Computed values

[r²SCAN+rVV10] non-polar orthorhombic (Pbcn) HfO2 with La on 6.25% of the cation sites and compensating vacancies on 1.56% of the O sites, stress-free, one quasi-random Hf30La2O63 cell: mean atomic charge of La from Bader analysis = 2.16 e, mean atomic charge of Hf from Bader analysis = 2.73 e, mean atomic charge of O from Bader analysis = -1.37 e
[transition-state theory on r²SCAN+rVV10] amorphous-phase Ta₂O₅, reaction Ta-O + H2O → Ta-OH + H-O of one molecule with one Ta-O bond, a single 1.92 Å bond, picked for its low product energy, between the attacked Ta (bound to 6 O) and the leaving O (bound to 2 Ta, bond angle 143°) (remark: not checked against measurements; a learned potential made the glass; other bonds change too; may be several orders of magnitude too high; the search is unsure in glasses with a metal; includes the molecule's move from another atom, where it may react more easily; the attacked bond doesn't fully break; no tunnelling or back reaction): base-10 logarithm of the unimolecular rate constant in s⁻¹ for reaction of the pre-reactive complex at 25 °C = -6.4
[LAK + Boltzmann transport with a constant relaxation time] orthorhombic YPb₂ (Cmcm, no. 63), at the r2SCAN equilibrium geometry, lattice constants ordered c < a < b (remark: the same calculation in r2SCAN missed its lab check on Hall coefficients for a constant mean free path; a component's sign depends on the scattering that is assumed): normal Hall coefficient at 295 K (low field along a, negative for n-type conduction) = -1.08 ×10⁻¹⁰ m³/C, ordinary Hall coefficient R0 at 295 K in a weak field parallel to b (negative for electron-like carriers) = -1.83 ×10⁻¹⁰ m³/C, initial slope dρ_H/dB of the ordinary Hall resistivity at 295 K for B ∥ c (negative if electron-like) = -2.70 ×10⁻¹⁰ m³/C, 295 K ordinary Hall coeff. (low field, avg. over directions, − for electrons, + for holes) = -1.87 ×10⁻¹⁰ m³/C
[r²SCAN] amorphous In-Ga-Zn-O (In:Ga:Zn = 1:3:2), Zn atom (neighbours O at 1.93, 1.97, 1.98 and 2.00 Å; nearest metal Ga at 2.68 Å), pristine, quenched model 7 (remark: not checked against measurements; a learned potential made the glass): initial-state Zn 1s core-level shift (CLS) from the mean Zn binding energy in the defect-free film = -0.30 eV
[ωB97X-D3(BJ)] gaseous Mo(MeCp)(CO)2(NO)⁺, doublet, cation of: dicarbonyl(methylcyclopentadienyl)(nitrosyl)molybdenum: net spin population on each carbon monoxide ligand by Hirshfeld partitioning = 0.14, Hirshfeld spin population on the nitrosyl ligand = -0.22
[rev-vdW-DF2] NMe3 adsorbed on bare β-Mo2N(001), coverage 0.69 per nm², intact (remark: the surface is metastable, as it has a lower form): shortest bond from adsorbate N to surface Mo = 2.38 angstrom
[harmonic transition-state theory on optB88-vdW//rev-vdW-DF2] boron-assisted abstraction MoF₅* + B* → MoF₄* + BF* on Mo(110) precovered with 23.2 B per nm², in-plane cell area 1.12 nm² (remark: the same calculation in rev-vdW-DF2 missed its lab check on clean surfaces' barriers; an adsorbed state may be short-lived; a ligand has nearly left the adsorbed molecule; the barrier may be too high, as the path starts above the reactants' lowest state; only an estimate, as no saddle converged): 300 °C reverse rate constant per site at unit coverages, log10(k/s⁻¹) = -10.4
[r²SCAN] ZnO, substitutional N impurity at the O site adjacent to the O vacancy, lowest-energy configuration for each charge state (remark: one charge would lose its carrier to a band; not checked against measurements): trap level Et − Ev (2+/+) = -0.10 eV, pressure coefficient of the (+2/+1) charge transition level with respect to the valence band edge = -13 meV/GPa, pressure dependence of the (+2/+1) level depth below EC, d(EC − ET)/dP = 23 meV/GPa
[LAK on r²SCAN geometries] amorphous In-Ga-Zn-O (In:Ga:Zn = 3:2:1), Ga atom (neighbours O at 1.83 and 1.83 Å; H at 1.76 Å; nearest metal Zn at 2.81 Å; 1.76 Å from the defect) with the most spin in its sphere at an O vacancy holding one H (charge 0; as H on metal; the missing O was bonded to 2 In and 1 Ga; nearest metals Ga at 1.9 Å, In at 2.0 Å, In at 2.3 Å, Ga at 3.3 Å and Zn at 3.4 Å) (remark: a learned potential made the glass; it may ionize in a larger cell; this form is never the stable one in HSE06): s-like net spin within the atom's PAW radius = 0.162 electrons, atomic p spin population (PAW sphere) = 0.119 electrons, d-orbital spin population in the atom's PAW sphere = 0.002 electrons
[harmonic transition-state theory on r²SCAN+rVV10//rev-vdW-DF2] decomposition of surface-bound C₂H₄ to surface-bound CH₂CH and H on Rh(111) with 6.0 coadsorbed CH₃C per nm², in-plane cell area 1.01 nm² (remark: the same calculation in rev-vdW-DF2 missed its lab check on clean surfaces' barriers; the slab's lower magnetic state isn't used): log₁₀ of the forward rate constant kf (s⁻¹) at 200 °C = 7.7, log₁₀ of the forward rate constant kf (s⁻¹) at 300 °C = 8.6, log₁₀ of the forward rate constant kf (s⁻¹) at 400 °C = 9.2, 300 °C reverse rate constant per site at unit coverages, log10(k/s⁻¹) = 6.6
[PBEsol + SOC + Landauer transport] Σ29 (423)[11-2] symmetric tilt grain boundary in bcc Ta (remark: the same calculation in r2SCAN missed its lab check): resistance–area product (RA) = 0.654 fΩ m², ⟨R⟩, average electron reflection probability = 53.5 %, G/A (Landauer) = 0.8171 ×10¹⁵ S/m²
[LAK on r²SCAN geometries] amorphous In-Ga-Zn-O (In:Ga:Zn = 2:1:2), O atom (bonded to 2 In, 1 Ga and 1 Zn; 3.04 Å from the defect) at interstitial H (charge -1; as a hydroxyl; nearest metals Zn at 2.4 Å, In at 2.5 Å, Zn at 2.7 Å, Zn at 2.7 Å and In at 2.9 Å) (remark: such values missed their lab check; a learned potential made the glass; metals trap two of the electrons, and in HSE06 such forms are almost never as stable as charge +1; includes a lasting rearrangement of the glass): C_Q(¹⁷O) = -1.80 MHz
[scalar-relativistic CCSD(T)] K + Hg system (two neutral atoms in free space), state: lowest found, energy reference: free atoms (remark: not checked against measurements; less sure, as one determinant describes the pair poorly): interatomic potential energy U(r) at r = 0.5 Å = 2105.1 eV
[HSE06 (relaxed in HSE06)] interstitial H in a non-crystalline In-Ga-Zn mixed oxide (In:Ga:Zn = 1:2:1 by moles of metal), 171-atom model no. 8 (remark: a learned potential made the glass; not checked against measurements; the RPA puts such levels lower in energy): E_CBM − ε(+1/-1) for the lowest-energy site at each q (hydride only at q = -1) = -0.44 eV, trap depth below EC of the (+1/-1) level, with the energetically preferred site taken for each charge = -0.11 eV
[r²SCAN on r²SCAN+rVV10 geometries] pristine Al(111), Br atom (bonded to Al of the surface) of reacted HBr (split into Br (on Al) and H (on Al)), adsorbed at a surface density of 0.91 × 10¹⁴ per cm² (remark: other products may be lower): Bader atomic charge q(Br) in the electronic ground state = -0.78 e, Q_Bader of Br (final state, incl. core-hole charge) = -0.10 e, Bader electron gain ΔN of the adsorbate in response to core ionization (overestimates the transferred charge) = 0.32
[r²SCAN-D4/SMD//B3LYP-D4 with no outer waters] the aqueous conversion of [Cu(C2H8N2)(OH)] (distorted T-shaped, singlet, ligand bound by 2 amine N) to [Cu(C2H8N2)(OH)] (linear, singlet, ligand bound by 1 amine N), ligand, in any protonation state: ethylenediamine (remark: not checked against measurements): ΔG° at 25 °C = 0.6 kJ mol⁻¹